LiLu2AgMg8S12 (C2), temperature: 450 by r²SCAN -> lattice thermal conductivity along the c axis at 450 K (BTE, r2SCAN) 1.11 W m⁻¹ K⁻¹